When rhombohedral Ca3Al2As2Se2 (#166) is calculated with r2SCAN+rVV10, the heat of formation is -1.48 eV atom⁻¹. When hexagonal GaO (#194) is calculated with DD-r2SCANH with spin-orbit coupling, the theoretical bandgap energy is 2.74 eV. When triclinic Fe3Si4O10(OH)2 (#1) (scheme: MBD-FI, parts: layers) is calculated with HSE06+TS (on r2SCAN+U+rVV10's structures), the E_exf (HSE06+TS) is 21.8 meV/Å^2. When tetragonal MoSe4 (#124) is calculated with r2SCAN+rVV10, the atomic volume is 22.2 Å3/atom. We ran r²SCAN on Sc2HfTiIr4 (Pm) and found that its theoretical bandgap energy is 0.00 eV. We ran r²SCAN on the (114) facet of tetragonal Ti3Cu4Sn4 (#121) (remark: may be polar) and found that its specific surface energy is 1.33 J/m². We ran r²SCAN on tetragonal CdZnGe2P4 (#82) and found that its volumetric mass density is 4.38 g cm⁻³, its energy above the convex hull of competing phases is 12 meV atom⁻¹ and its cohesive energy E_c is 3.20 eV atom⁻¹. When the (101) surface of Zn3In6P8 (I-4m2) is calculated with r2SCAN+rVV10, the specific surface energy is 0.64 J/m². We ran r2SCAN+rVV10 on monoclinic InAlF6 (#14) (spin-unpolarized) and found that its heat of formation is -3.37 eV atom⁻¹. When tetragonal RuSb2O6 (#136) (face: (0 0 1)) is calculated with a learned potential, on slabs that it relaxed and DFT didn't, the weighted surface energy ⟨γ⟩ from the Wulff construction (slabs optimised with an ML potential, not with DFT) is 1.04 J/m², the area fraction of the dominant facet family in the Wulff shape (MLIP-relaxed slabs, no DFT relaxation) is 54 %, the flatness of the Wulff polyhedron based on surface slabs relaxed only with a machine-learned force field is 1, the Wulff shape elongation (MLIP-relaxed slabs, no DFT relaxation) is 1.26, the ECS sphericity from MLFF-relaxed slabs without DFT relaxation is 0.95 and the A({001})/A_total in the Wulff construction (slabs relaxed by MLIP only, not DFT) is 1 %. When WP4O12 (I-4) is calculated with r²SCAN, the atomic volume is 11.6 Å3/atom. We ran HSE06 on C14 PrOs2 (remark: 4f levels left out) and found that its theoretical bandgap energy is 0.00 eV. We ran HSE06, as a correction to r2SCAN+rVV10 on the (001) surface of Zn2GeO4 (P4122) and found that its HSE06 ionization potential is 7.27 eV and its HSE06 electron affinity of the most stable surface is 3.47 eV. When orthorhombic PtInTe (#61) is calculated with r2SCAN+rVV10, the net magnetization is 0.00 μB per atom. We ran r²SCAN on tetragonal Mg2WPt9 (#123) and found that its G is 100 GPa and its tensile modulus is 263 GPa. We ran r²SCAN on monoclinic KVO2(SeO3) (#4) and found that its volumetric mass density is 2.86 g cm⁻³, its energy above the convex hull of competing phases is 53 meV atom⁻¹ and its cohesive energy E_c is 4.61 eV atom⁻¹.